First-principles data

1. regular near-interfacial C-C bond in SiO2-on-4H-SiC model 4 (polar basal planes), 1.1 Å into the 4H-SiC from interface 1, the Si face, (0001), of 4H-SiC against SiO2, at a site bonded to 1 C + 3 Si: HSE06 (remark: one site in one model; one charge is only metastable; this method missed its lab check) 0/-2 CTL referenced to the VBM of amorphous SiO2 6.55 eV, EC − Et (0/-2, a-SiO2) 0.92 eV, ε(-1/-2) − E_VBM, 4H-SiC 3.71 eV, -1/-2 ionization level below the CBM of 4H-SiC -0.57 eV, -1/-2 CTL referenced to the VBM of amorphous SiO2 6.23 eV, EC − Et (-1/-2, a-SiO2) 1.25 eV